{"compound": "ordered Mg0.25Zn0.75Se", "space_group": "P-43m", "system": "In on the Zn site, an ordered alloy", "method": "HSE06", "shortest In–Se separation, defect charge +1 [Å]": 2.60, "off-center displacement of In (charge state +1) [Å]": 0.00}